Simulation summary

## ErSi/ZnO(0001) stack
r2SCAN with HSE06 band edges results
remark: this method failed its lab check; 4f levels left out
n-type SBH: -0.97 eV
p-type SBH: 3.47 eV

## RuAl(110) on Ta2C(01−11) (anti-CdI2 structure)
r2SCAN+rVV10 results
interlayer distance at the interface: 2.21 Å

## interface of MgSe with Zn0.875Cd0.125S0.25Te0.75 on a (001) InP substrate
HSE06+SOC results
CBM of Zn0.875Cd0.125S0.25Te0.75 relative to MgSe: -0.074 eV
VBM of MgSe relative to Zn0.875Cd0.125S0.25Te0.75: -1.729 eV
theoretical energy gap of MgSe: 3.524 eV
theoretical energy gap of Zn0.875Cd0.125S0.25Te0.75: 1.721 eV

## WN(0001)/NaMgF3(001)
r2SCAN+rVV10 with HSE06 band edges results
remark: this method failed a lab check: a barrier's change between two metals on one substrate
n-type SBH: 2.84 eV
p-type SBH: 6.77 eV

## Ti(0001) on Pd2Si(11−21) (Fe2P structure)
r2SCAN+rVV10 results
interlayer distance at the interface: 2.01 Å

## ZrRh3(100)/Ag3PO4(100)
r2SCAN+rVV10 with HSE06 band edges results
remark: this method failed a lab check: a barrier's change between two metals on one substrate
n-type SBH: 0.19 eV
p-type SBH: 1.58 eV

## NiSi(001) with a Ta2N(10-10) overlayer
r2SCAN+rVV10 results
work of separation: 3.97 J/m^2
minimum distance across the interface d_min: 1.92 Å
contact potential difference Φ(Ta2N) − Φ(NiSi): -0.34 eV

## Ag(001) on AlF3(10−10) (rhombohedral trifluoride structure)
r2SCAN+rVV10 with HSE06 band edges results
n-type SBH: 2.03 eV

## Pt(111) on Sr-ended SrHfO3(101) (orthorhombic perovskite structure)
r2SCAN+rVV10 results
remark: this method failed a lab check: a work of adhesion's change between two substrates
work of separation: 1.23 J/m^2
interfacial work of adhesion (bounded above by 2γ of the metal): 1.23 J/m^2
angle of contact: 114 deg

## Sr0.5Pb0.5TiO3/La0.5Bi0.5ScO3 on Sr0.5Pb0.5TiO3(001)
a dielectric-dependent hybrid+SOC results
VBM of Sr0.5Pb0.5TiO3 relative to La0.5Bi0.5ScO3: 0.126 eV
theoretical energy gap of Sr0.5Pb0.5TiO3: 2.560 eV
theoretical energy gap of La0.5Bi0.5ScO3: 3.755 eV

## FeB4/GaN(000-1) stack
r2SCAN with HSE06 band edges results
remark: this method failed its lab check
n-type SBH: 0.01 eV
p-type SBH: 3.14 eV

## Cu(001) on YAlO3(100) (orthorhombic perovskite structure)
r2SCAN+rVV10 results
remark: this method failed a lab check: a work of adhesion's change between two substrates
work of separation: 1.26 J/m^2
interfacial work of adhesion (bounded above by 2γ of the metal): 1.26 J/m^2
angle of contact: 112 deg

## amorphous HfO2 on monolayer WSe2
r2SCAN with hybrid band edges results
remark: a learned potential made the glass; this method failed its lab check
electron injection barrier: 1.555 eV
hole injection barrier: 2.914 eV

## P4/mmm MnPt(001) on P4/mmm TiAlN2(001) [rock salt (100)]
r2SCAN+rVV10 results
minimum distance across the interface d_min: 2.09 Å

## ML Bi2Se3 contacted by Cr(100)
r2SCAN+rVV10 results
remark: the sheet didn't stay whole
unrelaxed work of adhesion: 5.609 J/m^2
equilibrium interlayer distance deq: 1.498 Å
WF of the contact: 4.125 eV
change in E_vac after adding the 2D layer: 1.131 eV

## HfSiO4(110) with a LaTe(100) overlayer
r2SCAN+rVV10 results
remark: this method failed a lab check: work of separation
work of separation: 0.67 J/m^2

## InS(010) with a NaYS2(0001) overlayer
r2SCAN+rVV10 results
work of separation: 0.30 J/m^2
minimum distance across the interface d_min: 2.88 Å
interface dipole: -1.71 eV

## BaCl2(001) with a LaRu2(111) overlayer
r2SCAN+rVV10 results
remark: this method failed a lab check: work of separation
work of separation: 0.78 J/m^2

## Sb2S3(100) with a Cu2ZnGeSe4(001) overlayer
r2SCAN+rVV10 with HSE06 band edges results
VBM of Cu2ZnGeSe4 relative to Sb2S3: 1.13 eV
CBM of Cu2ZnGeSe4 relative to Sb2S3: 0.15 eV

## Ta/GaP(100) stack
r2SCAN with HSE06 band edges results
remark: this method failed a lab check: a barrier's change between two contacts on one III–V crystal; this method failed a lab check: a barrier's change between two nitrides or other such compounds on Si or Ge
n-type SBH: 1.29 eV
p-type SBH: 0.94 eV

## ZrSi2/Si(110) stack, with interfacial O
r2SCAN results
interface energy E_int: -0.10 J/m^2

## InP(110) with a BaAgP(10-10) overlayer
r2SCAN+rVV10 results
work of separation: 0.73 J/m^2
minimum distance across the interface d_min: 2.31 Å
interface dipole: -0.69 eV

## amorphous Ti0.9Ta0.1O2.05 on GaN
r2SCAN with hybrid band edges results
remark: a learned potential made the glass
hole injection barrier: 0.954 eV

## Hf2N2S(0001) with a Nd2O2Se(0001) overlayer
r2SCAN+rVV10 results
work of separation: 1.66 J/m^2
minimum distance across the interface d_min: 2.01 Å
interface dipole: -1.74 eV